Computed values

OH-terminated α-cristobalite SiO2(101) bearing 4.9 single Si–OH groups per square nanometer, Sb atom (in C5H14OSbSiTe; bonded to O and Te, and to O of the surface) of the adsorbed product of the step O-Sb(OEt)2* + Te(SiMe3)2 → O-Sb(OEt)(Te(SiMe3))* + SiMe3(OEt) (earlier: Sb(OEt)3 binds at O-H and loses OEt as EtOH), areal coverage of 0.61 per square nanometer / PBEsol ΔSCF on r2SCAN+rVV10 geometries (remark: not checked against measurements; the product may have lower forms; less sure, as electrons probably drifted into a level that the hole pulls down) / core-level Sb 3d5/2 binding-energy shift (relative to Sb bonded to 3 O in gaseous Sb(OEt)3) -0.15 eV